DFT results

Compound; Symmetry; Method; Result
triclinic C₂₀H₃₂O₂Si₄; P1̄; r²SCAN+rVV10 shifted to the HSE06 gap; "optical absorption edge at 1 μm⁻¹ (direct transitions only) 5.01 eV; computed excess of the optical onset over the energy gap 0.13 eV; optical absorption edge at 10 μm⁻¹ (direct transitions only) 5.36 eV; direct optical absorption coefficient α at λ = 589 nm 0.00 per μm; maximum theoretical PV efficiency for a 0.5-micrometer-thick absorber (direct absorption only) 0.0 %"
monoclinic Al₂GeMgO₆; C2/c; r²SCAN shifted to the HSE06 gap; "optical absorption edge at 1 μm⁻¹ (direct transitions only) 4.74 eV; computed excess of the optical onset over the energy gap 0.08 eV; optical absorption edge at 10 μm⁻¹ (direct transitions only) 6.43 eV; direct optical absorption coefficient α at λ = 589 nm 0.00 per μm; maximum theoretical PV efficiency for a 0.5-micrometer-thick absorber (direct absorption only) 0.0 %"
tetragonal Ca₂Ga₄GeZn₃; P4̄m2; r2SCAN meta-GGA; "Im ε_inter at ħω = 3 eV 22; Im ε_inter at ħω = 5 eV 5.9"
orthorhombic Au₁₀Cd₃Y₄; Cmce; r2SCAN meta-GGA; "nearest-neighbour spacing d(Au–Au) 2.75 Å; closest Au–Cd contact distance 2.84 Å; closest Y–Au contact distance 2.88 Å"
monoclinic Ga₃Hf₂Ir; Cm; r2SCAN meta-GGA; "4p-projected electron count per Ga site in the occupied bands 2.3; centroid of the occupied Ga 4p PDOS (EF = 0) -3.79 eV"
tetragonal CuNa₅O₂S; P4/mmm; r2SCAN meta-GGA; "shear modulus of elasticity 20.2 GPa; modulus of elasticity in tension 52.3 GPa; Poisson's ratio 0.29; density 2.44 g/cc; modulus of hydrostatic compression 41.1 GPa; universal anisotropy factor AU 1.2"
tetragonal Au₄Ba₂In₃Sn; P4̄m2; r2SCAN meta-GGA; "real permittivity ε′ at 633 nm -13; imaginary part of the dielectric constant at a wavelength of 633 nm 16"
monoclinic CeK₂Sc₂Se₆; C2/m; r²SCAN+rVV10; "m*h,a 0.65 mₑ; effective hole mass parallel to b 0.92 mₑ; effective hole mass along the ab-plane normal 25 mₑ"